{"formula": "tungsten", "sg": "Pm-3n", "case": "Niᵢ diffusion", "xc": "RPBE on r²SCAN geometries", "remark": "the same calculation in r2SCAN missed its lab check", "highest saddle-point energy relative to the substitutional solute [eV]": 4.66}